ZrCu3 intermetallic [P63/mmc], (0001) face, 8.4 Å thin film
functional: HISS
remark: doubtful: it includes the strain energy of another functional's geometry
surface formation energy: 1.78 J/m²